adsorbate-free Cu(111), surface Cu atom (bonded to H and 9 Cu, and to Si of the adsorbate; 0.1 Å above the adsorbate-free surface's top heavy atom; one of 2 alike) beside intact adsorbed SiH3Me, coverage 1.14 per nm² | r²SCAN+rVV10 | length of the Cu–H bond: 1.60 Å | Cu-Cu bond length (min): 2.51 Å | longest Cu–Cu bond length: 2.57 Å | length of the Cu-Si bond to the adsorbed species: 2.37 Å